DFT results

| Formula | Space group | System | Functional | Substitution energy E_sub [eV] |
|---|---|---|---|---|
| HfTiInAl | P4mm, no. 99 | Zr incorporated on the Hf sublattice (Zr_Hf), 1 out of 8 | SG4 | -0.23 |